Substitutional Pb on the Si site at the (4,1) stacking fault on the (0001) plane in carborundum [P6$_{3}$mc, #186] (4H stacking, Zhdanov indices ordered towards the Si face, total charge 0 e) was studied in r2SCAN (VASP), where its lead Bader net charge at the nearest site to the fault plane equals 1.1 e, its minimum Pb–C separation for the site nearest the fault plane equals 2.146 Å, its Pb off-site displacement (site nearest the fault plane) equals 0.00 Å, its Bader charge on Pb in the bulk-like region far from the fault equals 1.1 e, its minimum Pb–C distance far from the fault plane equals 2.149 Å and its Pb off-site displacement (far from the fault plane) equals 0.00 Å.